First-principles data

r2SCAN meta-GGA gives a vacancy of Hf in HfO2 in Pca21 (net spin 1 μB at charge -3 and 0 μB at charge -4, in a metastable form at charge -4) (remark: one charge is never the lowest (negative U); from an extrapolated curve; such barriers missed their lab check, and real ones can be far lower) a hole capture barrier E_b (classical, CCD, initial charge state q = -4) of 0.09 eV.